DFT results

a-SiO₂ slab with 4.1 surface OH per nm², reaction O-H* + Hf(OtBu)4 → O-Hf(OtBu)3* + tBuOH (Hf(OtBu)4 = tetrakis(tert-butoxo)hafnium) at a full inhibitor layer of trimethoxy(propyl)silane (bound by Si(nPr)(OMe)3 + H* → SiC5H13O2* + CH4O; 2.8 per nm²), 1.45 nm² supercell; ωB97M-V//r2SCAN+rVV10 (remark: not checked against measurements; from a constrained structure, not a true saddle; one patch of a glass that a learned potential made; the slab has a lower form); ΔETS (vs. separated reactants): 3.21 eV; surface reaction barrier starting from the adsorbed state: 4.23 eV
a-Al₂O₃ slab with 7.2 surface OH per nm², reaction O-H* + MoOCl4 → O-MoOCl3* + HCl at a full inhibitor layer of bis(dimethylamino)dimethylsilane (bound by SiMe2(NMe2)2 + H* → SiC4H12N* + C2H7N; 1.8 per nm²), 1.11 nm² supercell; optB88-vdW//r2SCAN+rVV10 (remark: not checked against measurements; from a constrained structure, not a true saddle; one patch of a glass that a learned potential made; the products lie above the transition state; the slab has a lower form); ΔETS (vs. separated reactants): -0.77 eV; transition-state destabilization by the inhibitor (positive if raised), inhibited minus uninhibited surface at their respective best sites: 0.43 eV